Computed values

* Mg$_{6}$Ni$_{2}$Rh intermetallic [Immm, no. 71]: DFT-r2SCAN CIELAB lightness L* 82, CIELAB a* 1, color parameter b* 8, CIELAB chroma C* 8
* Ta$_{4}$GeP [P4/mcc, no. 124]: DFT-r2SCAN Ge quadrupolar coupling magnitude 56.3 MHz, Ge NQR frequency ν$_{NQR}$ (highest line) 9.38 MHz, electric field gradient (EFG) V$_{zz}$ at phosphorus nuclei 6.42 ×10²¹ V/m², η$_{Q}$(P) 0.00